Simulation summary

formula  case  theory  remark  result
GaN  missing nitrogen atom complexed with a substitutional iron impurity at the gallium site, charge +2, spin 2, about Cs symmetry, nucleus: Ga with 3 N at 1.87 to 1.88 Å, 3.66 Å from the atom with the most spin  PBEsol on HSE06 geometries  the isotropic part lacks core polarization  isotropic ⁶⁹Ga hyperfine coupling a 1.22 MHz; axial ⁶⁹Ga hyperfine coupling b (A∥ = a + 2b) -1.36 MHz
Si₂* → 2 Si* on Ru(0001)  -  optB88-vdW//rev-vdW-DF2  the same calculation in rev-vdW-DF2 missed its lab check; an adsorbate's atoms are at most weakly bonded to each other  activation barrier from the adsorbed reactant 0.19 eV